DFT results

Q: What does r2SCAN+rVV10 give for a free-standing (100) film of 8 cation layers cut from polar orthorhombic (Pca21) Hf0.5Zr0.5O2 (polar axis c, Hf and Zr in alternate planes, with 2 H2O taken up on each face per 26 Å² cell) (remark: not checked against measurements)?
A: The relative polar displacement (film center/bulk, along P_bulk) is 98 %, the modulus of the in-plane polar displacement uIP (cations relative to anions, slab centre) is 0.282 Å and the mid-film polar displacement δz (cations relative to anions, z toward the positive face) is 0.006 Å.

Task: estimate the r2SCAN+rVV10 result for a slab model of the orthorhombic Pca21 ZrO₂ (100) surface (free-standing, 6 cation layers) (polar axis c, with 1 HCl taken up on each face per 26 Å² cell) (remark: not checked against measurements).
Answer: relative polar displacement (film center/bulk, along P_bulk) 91 %, modulus of the in-plane polar displacement uIP (cations relative to anions, slab centre) 0.264 Å and absolute value of the out-of-plane polar displacement u_OOP (cations relative to anions, slab centre) 0.000 Å

Task: estimate the r2SCAN+rVV10 result for a slab model of the orthorhombic Pca21 HfO₂ (111) surface (free-standing, 5 cation layers) (polar axis c, with 1 × (OH⁻ added on the positive face and H⁺ added on the negative face) per 45 Å² cell) (remark: not checked against measurements).
Answer: relative polar displacement (film center/bulk, along P_bulk) 103 %, modulus of the in-plane polar displacement uIP (cations relative to anions, slab centre) 0.234 Å and mid-film polar displacement δz (cations relative to anions, z toward the positive face) 0.180 Å